| Compound | Symmetry | Functional | Remark | Energy of mixing from TiBi and TiSb in the P213 structure [meV/atom] |
|---|---|---|---|---|
| Ti4Bi3Sb | R3 | MS2 | doubtful: it includes the strain energy of another functional's geometry | 4.515 |